Calculated properties

amorphous SiO2 surface bearing 4.1 OH groups per nm², inhibitor layer of (diethylamino)trimethylsilane (bound by SiMe3(NEt2) + H* → SiC3H9* + C4H11N), 1.45 nm² supercell
functional: HSE06-D3(BJ)//r2SCAN+rVV10
remark: r2SCAN+rVV10 missed its lab check on layers' densities and losses; one patch of a glass that a learned potential made; the slab has a lower form
saturation coverage (until sites run out or further molecules gain over 0.5 eV less than the first): 2.8 molecules per nm²

β-Si3N4(0001) with surface group densities of 6.0 nm⁻² (OH) and 6.0 nm⁻² (NH), inhibitor layer of (dimethylamino)trimethylsilane (bound by SiMe3(NMe2) + H* → SiC3H9* + C2H7N), 1.50 nm² supercell
functional: ωB97M-V//r2SCAN+rVV10
remark: r2SCAN+rVV10 missed its lab check on layers' densities and losses; the slab has a lower form
saturation coverage (until sites run out or further molecules gain over 0.5 eV less than the first): 2.0 molecules per nm²

amorphous HfO2 with 6.7 OH per nm², inhibitor layer of pyridine (bound by pyridine → pyridine*), 1.19 nm² cell
functional: ωB97M-V//r2SCAN+rVV10
remark: r2SCAN+rVV10 missed its lab check on layers' densities and losses; one more molecule would fit; one patch of a glass that a learned potential made; this layer may not form
saturation coverage (until sites run out or further molecules gain over 0.5 eV less than the first): 0.8 molecules per nm²

clean Mo(110), inhibitor layer of methoxytrimethylsilane (bound by SiMe3(OMe) → SiC4H11O* + ½ H2), 1.54 nm² supercell
functional: r2SCAN+rVV10
remark: this method missed its lab check on layers' densities and losses
saturation coverage (until sites run out or further molecules gain over 0.9 eV less than the first): 2.6 molecules per nm²

amorphous Al2O3 with 7.2 OH per nm², inhibitor layer of chlorotrimethylsilane (bound by SiMe3Cl + H* → SiC3H9* + HCl), 1.11 nm² cell
functional: rev-vdW-DF2//r2SCAN+rVV10
remark: r2SCAN+rVV10 missed its lab check on layers' densities and losses; one patch of a glass that a learned potential made; the slab has a lower form
saturation coverage (until sites run out or further molecules gain over 0.5 eV less than the first): 2.7 molecules per nm²

wurtzite CoO(0001) with 5.7 bridging OH per nm² (a model of native cobalt oxide), inhibitor layer of butanethiol (bound by BuSH + OH* → C4H9S* + H2O), 1.40 nm² supercell
functional: HSE06-D3(BJ)//r2SCAN+rVV10
remark: r2SCAN+rVV10 missed its lab check on layers' densities and losses
saturation coverage (until sites run out or further molecules gain over 1.0 eV less than the first): 5.7 molecules per nm²

bare W(110), inhibitor layer of acetylacetone (enol) (bound by Hacac → C5H7O2* + ½ H2), 1.48 nm² cell
functional: rev-vdW-DF2//r2SCAN+rVV10
remark: r2SCAN+rVV10 missed its lab check on layers' densities and losses; this form may be reached only by further steps
saturation coverage (until sites run out or further molecules gain over 2.0 eV less than the first): 2.7 molecules per nm²

clean Ru(0001), inhibitor layer of CF3COOH (bound by CF3COOH → C2O2F3* + ½ H2), 1.57 nm² supercell
functional: rev-vdW-DF2//r2SCAN+rVV10
remark: r2SCAN+rVV10 missed its lab check on layers' densities and losses
saturation coverage (until sites run out or further molecules gain over 1.1 eV less than the first): 5.7 molecules per nm²

bare Cu(111), inhibitor layer of pivalic acid (bound by tBuCOOH → C5H9O2* + ½ H2), 1.48 nm² cell
functional: RPBE//r2SCAN+rVV10
remark: r2SCAN+rVV10 missed its lab check on layers' densities and losses
saturation coverage (until sites run out or further molecules gain over 0.6 eV less than the first): 2.7 molecules per nm²

clean TiN(100) surface, inhibitor layer of benzenethiol (bound by PhSH → C6H5S* + ½ H2), 1.78 nm² supercell
functional: r2SCAN+rVV10
remark: this method missed its lab check on layers' densities and losses
saturation coverage (until sites run out or further molecules gain over 1.1 eV less than the first): 2.8 molecules per nm²